Task: estimate the r²SCAN+rVV10 on rev-vdW-DF2 geometries result for an ordered monolayer of the carboxylic acid C3H6O2 (R-COOH → RCOO* + ½ H2, R = ethyl) on pristine (100) facet of Cu (3.94 molecules/nm², 1 per cell) (remark: this kind of calculation missed its lab check; such changes were mostly too negative).
Answer: work function shift ΔΦ on coating -1.12 eV

Task: estimate the optB88-vdW on rev-vdW-DF2 geometries result for an ordered monolayer of the carboxylic acid C13H26O2 (R-COOH → RCOO* + H*, R = dodecyl, H* on a surface anion) on alpha-phase Al₂O₃ with a clean exposed (0001) plane (2.56 molecules/nm², 1 per cell) (remark: this kind of calculation missed its lab check; such changes were mostly too negative).
Answer: work function change upon coating (vacuum level shift, no band bending) -0.22 eV

Q: What does optB88-vdW on rev-vdW-DF2 geometries give for an ordered monolayer of the phosphonic acid C11H26NO3P (R-PO(OH)2 → RPO3H* + H*, R = 11-aminoundecyl, H* on a surface anion) on bare (111)-oriented Cu₂O surface (3.23 molecules/nm², 1 per cell) (remark: this kind of calculation missed its lab check; such changes were mostly too negative; a non-stoichiometric surface may be more stable; includes a rearrangement of the surface)?
A: The work function change upon coating (vacuum level shift, no band bending) is -1.64 eV.

Q: What does optB88-vdW on rev-vdW-DF2 geometries give for an ordered monolayer of the phosphonic acid C4H11O3P (R-PO(OH)2 → RPO3H* + ½ H2, R = butyl) on pristine (110) facet of Mo (4.77 molecules/nm², 1 per cell) (remark: this kind of calculation missed its lab check; such changes were mostly too negative; noisy by about 0.05 eV)?
A: The work function shift ΔΦ on coating is -2.73 eV.

Task: estimate the rev-vdW-DF2 result for an ordered monolayer of the sulfonic acid C12H26O3S (R-SO3H → RSO3* + ½ H2, R = dodecyl) on pristine (110) facet of W (4.72 molecules/nm², 1 per cell) (remark: this kind of calculation missed its lab check; such changes were mostly too negative).
Answer: work function shift ΔΦ on coating -3.47 eV

Q: What does rev-vdW-DF2 give for an ordered monolayer of the amine C6H7N (R-NH2 → RNH2*, R = phenyl) on pristine m-HfO₂(001) (2.53 molecules/nm², 2 per cell) (remark: this kind of calculation missed its lab check; such changes were mostly too negative; includes a rearrangement of the surface)?
A: The work function change upon coating (vacuum level shift, no band bending) is -1.51 eV.

Task: estimate the optB88-vdW on rev-vdW-DF2 geometries result for an ordered monolayer of the thiol C10H5F17S (R-SH → RS* + ½ H2, R = 1H,1H,2H,2H-perfluorodecyl) on bare (100)-oriented TiN surface (2.8 molecules/nm², 1 per cell) (remark: this kind of calculation missed its lab check; such changes were mostly too negative; noisy by about 0.05 eV).
Answer: work function shift ΔΦ on coating 1.54 eV

Q: What does optB88-vdW on rev-vdW-DF2 geometries give for an ordered monolayer of the carboxylic acid C5H10O2 (R-COOH → RCOO* + H*, R = butyl, H* on a surface anion) on TiO₂ (anatase, (101) surface, no adsorbates) (3.45 molecules/nm², 2 per cell) (remark: this kind of calculation missed its lab check; such changes were mostly too negative)?
A: The work function change upon coating (vacuum level shift, no band bending) is -1.24 eV.

Q: What does optB88-vdW on rev-vdW-DF2 geometries give for an ordered monolayer of the thiol C11H24S (R-SH → RS* + ½ H2, R = undecyl) on bare Ru(0001) (3.97 molecules per nm², 1 per cell) (remark: this kind of calculation missed its lab check; such changes were mostly too negative; noisy by about 0.05 eV)?
A: The work function shift ΔΦ on coating is -2.12 eV.